bare Ir(111) surface, ordered monolayer of the phosphonic acid C12H27O3P (R-PO(OH)2 → RPO3* + H2, R = dodecyl), coverage 4.49 molecules nm⁻², 2 per surface cell; BEEF-vdW on rev-vdW-DF2 geometries (remark: not checked against measurements); work function of the uncoated surface 5.72 eV
bare Cu(110), ordered monolayer of the carboxylic acid C11H5F17O2 (R-COOH → RCOO* + ½ H2, R = 1H,1H,2H,2H-perfluorodecyl), 2.79 molecules per nm², 1 per cell; rev-vdW-DF2 (remark: not checked against measurements); work function of the uncoated surface 4.73 eV